Calculated properties

When gaseous NF3 (name: nitrogen trifluoride) is calculated with G0W0@ωB97X-D3(BJ)//ωB97X-D3(BJ) (remark: not checked against measurements), the binding energy of occupied level 5, counted from the highest, with levels of like energy grouped is 20.3 eV, the binding energy of occupied level 6, counted from the highest, with levels of like energy grouped is 21.5 eV, the binding energy of occupied level 7, counted from the highest, with levels of like energy grouped is 27.1 eV and the binding energy of occupied level 8, counted from the highest, with levels of like energy grouped is 39.4 eV.